formula	space group	case	method	remark	change in total magnetic moment of the cell on adding one O atom [μ_B]
AsBiDySbSe₆	#11	O at an interstitial site	r2SCAN+rVV10	4f moments left out	0.00